hexagonal Ti₄AlSnN₂ in P-6m2, #187 was studied in DFT (r2SCAN), where its field gradient Vzz (Al) equals -4.24 ×10²¹ V/m², its field gradient's asymmetry (Al) equals 0.00, its quadrupole coupling size (Al) equals 15.0 MHz, its highest NQR line (Al) equals 4.51 MHz, its field gradient Vzz (Sn) equals -25.8 ×10²¹ V/m² and its field gradient's asymmetry (Sn) equals 0.00. tetragonal TaNiAu₂ in P4mm, #99 was studied in DFT (r2SCAN), where its interband ε2 (3 eV) equals 15 and its interband ε2 (5 eV) equals 7.6. Within hybrid DFT (HSE06), Mg6AlO8 in Fm-3m is found to have a theoretical band gap of 0.0 eV. cubic HfPdAuGa in F-43m, #216 was studied in DFT (r2SCAN), where its states at the Fermi level equals 0.37 per eV per atom. Within r2SCAN+rVV10 shifted to the HSE06 gap, trigonal InGaGeF₆ in P3m1, #156 is found to have an onset of direct absorption at 1 per μm of 4.31 eV, a theoretical onset above band gap of 0.06 eV, an onset of direct absorption at 10 per μm of 4.46 eV, a direct absorption at 589 nm of 0.00 per μm and an efficiency of an ideal solar cell 0.5 μm thick by direct absorption of 0.0 %. Within r2SCAN+rVV10, monoclinic La₃Ge₃Br₂ in C2/m, #12 is found to have a colour CIELAB (L*) of 67, a colour CIELAB (a*) of -1, a colour CIELAB (b*) of -2 and a colour CIELAB (C*) of 3. orthorhombic VW₃Mo₂ in Cmmm, #65 was studied in DFT (r2SCAN), where its mean Bader charge (V) equals 0.77 e, its mean Bader charge (W) equals -0.27 e and its mean Bader charge (Mo) equals 0.02 e. Within DFT (r2SCAN), monoclinic Mg₈Pt₂Ag in C2/m, #12 is found to have a states at Fermi level with spin-orbit coupling of 0.33 per eV per atom. Within DFT (r2SCAN), monoclinic sodium trithiocarbonate (Na₂CS₃) in C2/c, #15 is found to have a bulk over shear modulus of 2.66, a longitudinal sound speed of 3.66 km/s, a transverse sound speed of 1.83 km/s, a mean sound speed of 2.06 km/s, a Debye temperature of 220 K and a minimum lattice thermal conductivity of 0.53 W/(m K). Within DFT (r2SCAN), V3Cr2B6 in Cmmm is found to have a resistivity times mean free path along worst axis of 14.4 ×10⁻¹⁶ Ω m². monoclinic Ta₂NbW₈ in C2/m, #12 was studied in DFT (r2SCAN), where its elastic constant (C44) equals 111 GPa, its elastic constant (C55) equals 117 GPa, its elastic constant (C66) equals 114 GPa, its elastic constant (C15) equals -9.9 GPa, its elastic constant (C25) equals 0.0 GPa and its elastic constant (C35) equals 14.3 GPa. Within DFT (r2SCAN), BiMn2Se4 in Cmcm is found to have a states at the Fermi level per eV per atom of its element (Bi 6s) of 0.017, a states at the Fermi level per eV per atom of its element (Bi 6p) of 0.077, a states at the Fermi level per eV per atom of its element (Mn 3d) of 0.22 and a states at the Fermi level per eV per atom of its element (Se 4p) of 0.36. triclinic C₁₉H₁₈ClNO in P-1, #2 was studied in r2SCAN+rVV10, where its mean Bader charge (C) equals 0.05 e, its mean Bader charge (H) equals 0.13 e, its mean Bader charge (O) equals -1.18 e, its mean Bader charge (N) equals -1.37 e and its mean Bader charge (Cl) equals -0.77 e. monoclinic Cu₃Au₄Al₂ in C2/m, #12 was studied in DFT (r2SCAN), where its resistivity times mean free path along worst axis equals 11.8 ×10⁻¹⁶ Ω m². orthorhombic HfZr₁₂Bi₃ in Pmmm, #47 was studied in DFT (r2SCAN), where its permittivity at 633 nm (ε1) equals -3.2 and its permittivity at 633 nm (ε2) equals 24. Within DFT (r2SCAN), La2Pd8Sb in Amm2 is found to have a unscreened plasma energy of free electrons of 3.00 eV, a least unscreened plasma energy over polarisations of 2.23 eV, a plasmonic quality −ε1/ε2 at 633 nm of 0.12, a sunlight absorbed by an opaque piece of 42 %, a daylight through a 10 nm film of 23 % and a width of hyperbolic range of 0.00 eV. Within DFT (r2SCAN), tetragonal Ca₂MgZn₄Si₃ in P-4m2, #115 is found to have an electrons per atom (filled shells, Zn 3d) of 10, a band centre from the Fermi level (filled shells, Zn 3d) of -7.86 eV, an electrons per atom (filled shells, Si 3p) of 4.1 and a band centre from the Fermi level (filled shells, Si 3p) of -3.01 eV. Within r2SCAN+rVV10, Na2PoCl6 in Pnnm is found to have an electrons per atom (filled shells, Po 6p) of 2.4, an electrons per atom (filled shells, Cl 3p) of 5.5 and a band centre from the valence band top (filled shells, Cl 3p) of -1.25 eV. Within DFT (r2SCAN), cubic Co₂PtTe₄ in Fd-3m, #227 is found to have an interband ε2 (0.5 eV) of 42, an interband ε2 (0.75 eV) of 38, an interband ε2 (1 eV) of 22, an interband ε2 (1.25 eV) of 20, an interband ε2 (1.5 eV) of 18 and an interband ε2 (2 eV) of 19. Within hybrid DFT (HSE06), monoclinic C₁₂H₈Br₂N₂O₂Os in Pc, #7 is found to have a theoretical band gap of 2.8 eV. FeRh2Pt in I-4m2 was studied in DFT (r2SCAN), where its electrons per atom (filled shells, Fe 3d) equals 6.4, its band centre from the Fermi level (filled shells, Fe 3d) equals -3.58 eV, its electrons per atom (filled shells, Rh 4d) equals 8.3, its band centre from the Fermi level (filled shells, Rh 4d) equals -2.88 eV, its electrons per atom (filled shells, Pt 5d) equals 8.9 and its band centre from the Fermi level (filled shells, Pt 5d) equals -3.92 eV. tetragonal NbCo₃Ga₂ in P4/mmm, #123 was studied in DFT (r2SCAN), where its mean interband ε2 from 800 to 2500 nm equals 34. Na4La3CeS8 in R-3m was studied in r2SCAN+rVV10, where its volume equals 25 Å³/atom. Rb2CuP in Cmcm was studied in hybrid DFT (HSE06), where its theoretical band gap equals 1.9 eV.